Task: estimate the r2SCAN + Landauer transport result for S at the Σ9 (114)[1-10] symmetric tilt grain boundary in bcc W (interstitial site, solute coverage 2.35 atoms/nm²) (remark: this method missed its lab check on pure metals' clean boundaries; may not be converged).
Answer: increase in resistance-area product over the clean boundary 0.28 fΩ m², RA product 1.60 fΩ m², mean electron reflectivity 58.2 % and Landauer conductance per unit area 0.3634 ×10¹⁵ S/m²

Q: What does ωB97X-D3(BJ) give for gaseous Rh(C2H5)(MeCp)I?
A: The permanent electric dipole moment (μ) is 5.81 D.

Q: What does r²SCAN give for a Ga atom (bonded to 5 O; 3.97 Å from the defect) at interstitial H (charge -1; as a hydroxyl; nearest metals Ga at 2.5 Å, Zn at 2.5 Å, Ga at 2.5 Å, Ga at 2.5 Å and Ga at 2.7 Å) in amorphous In-Ga-Zn oxide (In:Ga:Zn = 1:4:1) (remark: such values missed their lab check; a learned potential made the glass; metals trap two of the electrons, and in HSE06 such forms are almost never as stable as charge +1; includes a lasting rearrangement of the glass)?
A: The quadrupole interaction constant C_Q of the ⁷¹Ga nucleus is 16.5 MHz and the EFG asymmetry parameter η is 0.44.

Q: What does rev-vdW-DF2 give for CoH(PF₃)₄* + H* -> Co(PF₃)₄* + H₂* on Co/Si-terminated CoSi(100), H precoverage 10.2 per nm² (periodic surface cell of 1.56 square nanometres) (remark: this method missed its lab check on clean surfaces' barriers)?
A: The activation barrier with respect to the separately adsorbed reactants is 0.53 eV.

Q: What does r²SCAN give for an O atom (bonded to 3 Ga; 3.54 Å from the defect) at interstitial H (charge +1; as a hydroxyl; nearest metals Ga at 2.5 Å, Ga at 2.6 Å, Ga at 3.1 Å, Ga at 3.4 Å and Ga at 3.5 Å) in amorphous Ga-Zn oxide (Ga:Zn = 5:1) (remark: not checked against measurements; a learned potential made the glass; without the cell's charged background, about 0.2 eV higher per unit of positive charge; with the core hole its sign may differ)?
A: The initial-state O 1s core-level binding energy shift relative to the O average in the defect-free film is 0.10 eV and the O 1s binding energy shift in the initial-state approximation, relative to the same atom without the defect is 0.20 eV.

Task: estimate the GGA-PBEsol result for the band of the symmetric Si-Cl stretch of Cl bonded to Si (the 2nd highest in wavenumber of 3 such; one mode per cell) at the reacting site before the step O-Si(SiCl3)Cl2* + H2O → O-Si(SiCl3)Cl(OH)* + HCl (earlier: Si2Cl6 binds at O-H and loses Cl as HCl; SiCl3 = trichlorosilyl) on amorphous InGaZnO4 with 6.9 OH per nm² (1.2 nm² cell) (remark: one small patch, and a learned potential made the glass).
Answer: mean internuclear distance r of the bonds taking part in the stretch 2.059 Å

Task: estimate the TASK on r2SCAN+rVV10 geometries result for 2H-phase MoTe₂ (P63/mmc) with 6.25% substitution of N for Te (dopant density 1.6×10²¹ cm⁻³) (layered bulk, neutral dopants in a periodic supercell, undoped r2SCAN+rVV10 lattice parameters, without SOC) (remark: not checked against measurements).
Answer: calculated bandgap shift upon doping, measured between the host-like band edges 0.465 eV

Q: What does PBEsol on HSE06 geometries give for F_O-N_O in sinoite (disilicon dinitride oxide) (charge +1, spin 1/2, about Cs symmetry, nucleus: Si with 3 N at 1.68 Å and 1 F at 1.78 Å, 3.17 Å from the atom with the most spin, mean of 2 alike) (remark: the isotropic part lacks core polarization)?
A: The ²⁹Si isotropic hyperfine coupling constant is 2.02 MHz and the axial component b of the ²⁹Si hyperfine tensor (A∥ = a + 2b) is -0.34 MHz.

Q: What does HSE06 on r2SCAN geometries give for an O atom (bonded to 3 Ga; 3.19 Å from the defect) at an O vacancy holding one H (charge -1; as H on metal; the missing O was bonded to 3 Ga; nearest metals Ga at 1.5 Å, Ga at 1.7 Å, Ga at 2.0 Å, Ga at 3.1 Å and Ga at 3.3 Å) in amorphous Ga2O3 (remark: such values missed their lab check; a learned potential made the glass; metals trap two of the electrons)?
A: The electric quadrupole coupling constant C_Q of the O-17 nucleus is 6.00 MHz.

Q: What does r2SCAN+rVV10 on r2SCAN geometries give for one excess W atom in methyl-terminated silicate glass (SiCOH) having 2 methyl groups per 3 Si atoms (net charge 0, mean of per-cell minimum-energy sites) (remark: not checked against measurements; the glass is a bond-switching model)?
A: The solution energy relative to bulk W is 5.04 eV and the solution energy relative to a free W atom is -3.31 eV.

Q: What does RPBE give for a lone Au atom adsorbed on Cu(111) with both in-plane lattice constants expanded by 3% (remark: not checked against measurements)?
A: The hopping barrier along the easiest diffusion direction is 0.072 eV.

Q: What does HSE06-D3(BJ)//r2SCAN+rVV10 give for the reaction GaCl3(g) → GaCl2* + Cl* (dissociative adsorption; GaCl2 goes to the Sb atom and Cl to the Ga atom) at two bonded surface atoms (bare Ga and bare Sb) on clean GaSb(110) (1.58 nm² cell) (remark: not checked against measurements)?
A: The pre-reaction adsorption energy, negative when bound is -2.33 eV and the energy of reaction, from isolated reactants to product is -2.00 eV.